First-principles data

Task: estimate the PBEsol+DMFT result for FeGeOS [P212121].
Answer: largest lasting moment of a d shell in the paramagnet 1.018 μB, largest instantaneous moment of a d shell 1.951 μB and mass enhancement of the quasiparticles 2.267

Task: estimate the GGA-PBEsol result for Hg substituting for Ga in GaAl2P2Sb [I-4m2] (1 in 5).
Answer: substitution energy 1.21 eV